Calculated properties

LaYbH2O4 (#6), (100)-plane biaxial strain: -2.4%
functional: HSE
remark: 4f levels left out
theoretical energy gap: 5.53 eV

TiSn3S8 (#156), uniaxial [1-100] strain of -1%
functional: HSE06+D3(BJ)
theoretical energy gap: 1.35 eV

Nb2CSb MAX phase (P63/mmc)
functional: OFR2
theoretical energy gap: 0.00 eV

Mn2Rh3Ge (P63/mmc)
functional: GGA-PBEsol
remark: not the ground state
theoretical energy gap: 0.00 eV

KO (potassium peroxide) (#64), uniaxial [100] strain of +1.5%, laterally clamped
functional: r²SCAN
theoretical energy gap: 2.90 eV

Co7Al2 (#164), ↑↓↑↓ spin stacking of (11-20) planes
functional: GGA-PBEsol
theoretical energy gap: 0.00 eV

CdO (cadmium oxide) (#62), fixed HgO cell
functional: HSE06+D3(BJ)
theoretical energy gap: 0.97 eV
observed: unstrained CdO (Fm-3m): optical gap = 2.5 eV

Fe4STe3 (#99)
functional: DFT-LDA
theoretical energy gap: 0.00 eV

CuNiO2 (#47), uniaxial [010] strain of +1%
functional: HISS
theoretical energy gap: 0.00 eV
observed: CuNiO2 (phase not stated): band gap = 2.4 eV (sol-gel film on p-Si)

BaAgPO4 (P-42c)
functional: HSE
theoretical energy gap: 3.96 eV

YNi2Ga (#194)
functional: optB88-vdW
theoretical energy gap: 0.00 eV

Pd5Si2 (C2/c)
functional: optPBE-vdW
theoretical energy gap: 0.00 eV

In3Al4AsBi6 (#160), uniaxial [0001] strain of -0.8%
functional: HSE
theoretical energy gap: 0.00 eV

Cd4MgHgBe2Te8 (#44)
functional: r²SCAN
theoretical energy gap: 1.26 eV

Hf3S (#182)
functional: mBEEF
theoretical energy gap: 0.00 eV

Zr5Tl (#189)
functional: r²SCAN-L
theoretical energy gap: 0.00 eV